Calculated properties

[PBEsol ΔSCF on r²SCAN+rVV10 geometries] Ru(0001), with a quarter layer of O in hcp hollows (2×2), surface Ru atom (bonded to 9 Ru, and to N of the adsorbate; 1.1 Å below the adsorbate-free surface's top heavy atom) beside reacted SiH3(NEt2) (split into C4H11NSi (on O and Ru) and 2 × H (on Ru)), coverage 0.99 per nm² (remark: its lab check passed, but had no case like this; other products may be lower): BE(Ru 3d5/2) relative to the Fermi edge with single-line experimental calibration = 279.95 eV, Ru 3d5/2 BE shift from the substrate signal = -0.04 eV